DFT results

## Lu$_2$NbVO$_8$ (C2)
GGA-PBEsol results
calculated E$_{gap}$: 2.6 eV

## LaAgTiO$_4$ (P4/nmm), at 12 GPa
B1WC results
calculated E$_{gap}$: 3.1 eV

## Ba$_2$Ca$_2$Au$_4$BiSb$_3$ (Cm)
HSE06 hybrid DFT results
calculated E$_{gap}$: 0.0 eV

## rutile-type IrO$_2$
HISS results
calculated E$_{gap}$: 0.0 eV
experiment: band gap = 0 eV (rutile, metallic, no gap)